Calculated properties

Task: estimate the r2SCAN+rVV10 result for In(EtCp) adsorbed on hydroxylated α-Al2O3(0001), with 15.3 bridging OH per nm² (coverage 0.73 per nm², intact).
Answer: shortest nonbonded distance from adsorbate In to surface O 2.79 Å and largest change in In-C bond length on adsorption 0.116 Å

Q: What does r2SCAN with semicore states give for an O atom (bonded to 1 In, 1 Ga and 1 Zn at 1.86 to 2.21 Å) in a-InGaZnO<sub>4</sub> (defect-free, quenched sample 4) (remark: such values missed their lab check; a learned potential made the glass)?
A: The quadrupole coupling C_Q of ¹⁷O is -3.01 MHz.

Q: What does r2SCAN+rVV10 give for the etch step (*O)3Si(OCH3) + HF(g) + H2O(g) → (*O)2SiF(OCH3) + *OH + H2O(g) (HF breaking the Si-O back bond, with H2O as the proton's relay) on OH-terminated SiO<sub>2</sub>(101) (α-cristobalite, single silanols, 4.9 OH nm⁻²) (1.63 nm² cell)?
A: The length of the new Si-F bond in the product is 1.59 Å and the length of the new O-H bond in the product is 0.96 Å.

Q: What does ωB97M-V//ωB97X-D3(BJ) give for the dissociation of gaseous ReO<sub>2</sub>Cl<sub>3</sub>⁺ into ReO<sub>2</sub>Cl<sub>2</sub> and Cl⁺ (remark: not checked against measurements)?
A: The dissociation energy at 0 K is 4.34 eV.

Q: What does r2SCAN-D4//PBE0-D3(BJ) give for the gas-phase reaction SiHMe3 + H2O → SiMe3(OH) + H2?
A: The reaction enthalpy at 298 K is -95.7 kJ/mol.

Q: What does transition-state theory on r2SCAN+rVV10 give for the reaction Hf(NMe2)4 → Hf(NMe2)3* + NMe2* (Hf(NMe2)4 = tetrakis(dimethylamido)hafnium) at a full inhibitor layer of 3-hexyne (bound by hexyne → C6H9* + ½ H2; 2.7 per nm²), less one molecule per cell, on clean (111) surface of copper (1.48 nm² cell, gas at 10 Pa) (remark: not checked against measurements; an unconfirmed saddle; the inhibitors move aside, over an unknown barrier; with estimated vibrations)?
A: The log10 of the prefactor of the reaction from the adsorbed state in s⁻¹ (250 °C) is 9.9 and the log10 of the rate constant of the reaction from the adsorbed state in s⁻¹ (250 °C) is -4.8.

Task: estimate the harmonic transition-state theory on rev-vdW-DF2 result for the dissociation step *CH<sub>2</sub>CH → *CH<sub>2</sub> + *CH on the (111) facet of Ir (remark: this method missed its lab check on barriers).
Answer: log10 of the forward rate constant in s⁻¹ (200 °C) 1.6, log10 of the forward rate constant in s⁻¹ (300 °C) 3.7, log10 of the forward rate constant in s⁻¹ (400 °C) 5.2 and log10 of the backward rate constant in s⁻¹ (300 °C, per site at unit coverages) 0.8

Q: What does scalar-relativistic MP2 give for an isolated pair of neutral Xe and Hg atoms (lowest electronic state found, relative to the separate atoms) (remark: not checked against measurements)?
A: The interaction energy (1 Å apart) is 375.6 eV, the interaction energy (1.1 Å apart) is 241.7 eV, the interaction energy (1.2 Å apart) is 157.8 eV, the interaction energy (1.3 Å apart) is 104.7 eV, the interaction energy (1.4 Å apart) is 70.68 eV and the interaction energy (1.5 Å apart) is 48.40 eV.

Q: What does HISS give for interstitial Os in diamond cubic Si in Fd-3m (net spin 1 μB at charge +1 and 2 μB at charge 0) (remark: such values missed their lab check)?
A: The vertical emission energy if radiative (electron capture at charge +1) is 0.89 eV, the vertical photoionization energy (electron release from charge 0) is 0.94 eV, the vertical emission energy if radiative (hole capture at charge 0) is 0.48 eV and the vertical photoionization energy (hole release from charge +1) is 0.53 eV.

Task: estimate the r2SCAN result for antimony interstitial in hydrogenated SiCN glass, 39 at.% hydrogen (charge +3, mean over cells' lowest sites) (remark: this method missed its lab check; the glass is a bond-switching model).
Answer: distance from Sb to its nearest atom 2.15 Å

Task: estimate the r2SCAN result for Ti substituting for Ni at the (110) twin boundary in MnP-type NiSi (one solute atom per 0.68 nm²) (remark: not checked against measurements; the fracture surfaces are metastable).
Answer: Rice-Wang change in the work of separation per solute atom (negative if embrittling) (solute at its most stable site on either fracture surface) -0.66 eV, change in the work of separation per area (solute at its most stable site on either fracture surface) -0.16 J/m² and free-surface segregation energy from a substitutional site in bulk NiSi (negative if bound) (solute at its most stable site on either fracture surface) -1.37 eV

Q: What does r2SCAN+rVV10 give for a freestanding (111)-oriented ZrO<sub>2</sub> thin film 6 cation layers thick, cut from the ferroelectric orthorhombic Pca2_1 phase (polar axis c, 1×2 cell, with 2 × (OH⁻ added on the positive face and H⁺ added on the negative face) per 92 Å² cell) (remark: not checked against measurements)?
A: The mean bond length of O bound to 2 cations (at the polarization's positive face) is 2.03 Å, the mean Bader charge of O bound to 2 cations (at the polarization's positive face) is -1.29 e, the mean bond length of O bound to 3 cations (at the polarization's positive face) is 2.19 Å, the mean Bader charge of O bound to 3 cations (at the polarization's positive face) is -1.33 e, the mean bond length of O bound to 4 cations (at the polarization's positive face) is 2.19 Å and the mean Bader charge of O bound to 4 cations (at the polarization's positive face) is -1.35 e.

Task: estimate the PBE0-D3(BJ)//ωB97X-D3(BJ) result for the gas-phase electron-impact dissociative ionization e + WOI<sub>2</sub> → WOI⁺ + I + 2e (remark: not checked against measurements).
Answer: thermochemical threshold energy at 0 K 11.57 eV

Q: What does r2SCAN give for the 18 Ga atoms in amorphous oxide with a metal composition of In:Ga:Zn = 2:1:1 (defect-free, quenched sample 4) (remark: not checked against measurements; a learned potential made the glass)?
A: The standard deviation over atoms of the initial-state Ga 1s shift is 0.20 eV, the lowest initial-state Ga 1s binding-energy shift (relative to their mean) is -0.45 eV and the highest initial-state Ga 1s binding-energy shift (relative to their mean) is 0.32 eV.

Task: estimate the r2SCAN result for a Zr atom (bonded to 7 O at 2.02 to 2.38 Å; 5.5 Å into the orthorhombic Hf0.5Zr0.5O2 from the electrode's outer plane that the polarization points away from) in a stack of o-phase Hf<sub>0.5</sub>Zr<sub>0.5</sub>O<sub>2</sub> with W(001) top and bottom electrodes and 6.0 added O per nm² (remark: one small model of the interface; the stack has a lower, rebuilt form).
Answer: Bader charge of Zr (ground state) 2.69 e

Q: What does r2SCAN give for the bcc Mo(110) / L12 Al3Lu(111) junction (listed from the bottom up, matched at 18:4 surface cells, strained by up to 2.3%, close-packed rows parallel) (remark: an idealized interface)?
A: The net Bader charge per area of the lower Mo is -4.1 e/nm² and the net Bader charge per area of the upper Al3Lu is 4.1 e/nm².